First-principles data

We ran PBEsol on HSE06 geometries on interstitial Fe next to interstitial H in diamond cubic Si [Fd-3m] (charge +1, spin 1, about Cs symmetry, nucleus: Si with 4 Si at 2.34 to 2.36 Å and 1 H at 2.41 Å, 4.63 Å from the atom with the most spin) and found that its local spin population from Voronoi analysis is -0.002 electrons.